Computed values

r2SCAN+rVV10 predicts that a free-standing (100) film of 6 cation layers cut from polar orthorhombic (Pca21) Hf0.5Zr0.5O2 (polar axis c, Hf and Zr in alternate planes, with 1 × (O replaced by 2 F) on each face per 26 Å² cell) (remark: not checked against measurements) has an average bond distance in metal layer 1 counting from the positively polarised surface of 2.087 Å, an average bond distance in metal layer 2 counting from the positively polarised surface of 2.134 Å, an average bond distance in metal layer 3 counting from the positively polarised surface of 2.137 Å, an average bond distance in metal layer 4 counting from the positively polarised surface of 2.137 Å, an average bond distance in metal layer 5 counting from the positively polarised surface of 2.134 Å and an average bond distance in metal layer 6 counting from the positively polarised surface of 2.085 Å.

PBEsol predicts that wurtzite Al₀.₇₅Sc₀.₂₅N with 12.5% Gd on the cation sublattice (stress-free, one quasi-random Al30Sc12Gd6N48 cell) has a longitudinal acoustic velocity along c (open circuit) of 7.52 km s⁻¹.